Calculated properties

With r²SCAN, we obtain for monoclinic NaNiTiO4 [P21/m] a Young's modulus E of 97 GPa.
With r2SCAN+rVV10, we obtain for monoclinic PO2 [Cm] a Young's modulus E of 58 GPa.
Calculations on tetragonal Sc3UN4 [I4/mmm] with r²SCAN yield a Young's modulus E of 325 GPa.
With r2SCAN+rVV10, we obtain for orthorhombic MgTlBi [Pnma] a Young's modulus E of 39 GPa.
With r²SCAN, we obtain for tetragonal CeIr2Sn2 [P4/nmm] a Young's modulus E of 100 GPa.
Experiment gives CaCO3 (R-3c) a Young's modulus of 84 GPa (calcite, polycrystal, quasi-isotropic average). With r²SCAN, we obtain for calcite calcium carbonate a Young's modulus E of 89 GPa.
Calculations on rhombohedral Li4PtCdGe2 [R3m] with r²SCAN yield a Young's modulus E of 86 GPa.
With r²SCAN, we obtain for tetragonal ThFe2Ge2 [I4/mmm] (spin-restricted) a Young's modulus E of 206 GPa.
Calculations on HoVRu5Ge2 [P4/mmm] with PBE yield a Young's modulus E of 228 GPa.